With PET-OMat corrected by r2SCAN, by classical dynamics, we obtain for tetragonal WSm2SiO8 (I-4m2) (temperature: 1200) a mean linear thermal expansion from 300 K to 1200 K in dynamics under a potential corrected by DFT of 5.3 10⁻⁶/K.

With PET-MAD corrected by r2SCAN, we obtain for monoclinic TaCuO3 (C2/m) a mean linear thermal expansion from 300 K to 1200 K in dynamics under a potential corrected by DFT of 6.1 10⁻⁶/K, a size of the mean linear thermal expansion from 300 to 1200 K of 6.1 10⁻⁶/K and a largest less least expansion among the cell's axes, from 300 K to 1200 K, in dynamics under a potential corrected by DFT of 15.9 10⁻⁶/K.

Calculations on zircon-type SmAsO4 (temperature: 1200) with PET-OMat corrected by r2SCAN, by classical dynamics yield a mean linear thermal expansion from 300 K to 1200 K in dynamics under a potential corrected by DFT of 6.2 10⁻⁶/K.

Calculations on tetragonal VNdO4 with PET-OMat corrected by r2SCAN, by classical dynamics yield a mean linear thermal expansion from 300 K to 1200 K in dynamics under a potential corrected by DFT of 5.7 10⁻⁶/K.

Calculations on tetragonal V3AcSm2O12 (I4_1/amd) (temperature: 1200) with PET-OMat corrected by r2SCAN, by classical dynamics yield a mean linear thermal expansion from 300 K to 1200 K in dynamics under a potential corrected by DFT of 6.1 10⁻⁶/K.